r2SCAN+rVV10 run on La3Y5Se8 [R-3m] finished: daylight transmission at 10 nm thickness = 72 %, hyperbolic bandwidth = 0.00 eV, mean interband ε″ (800–2500 nm) = 3.8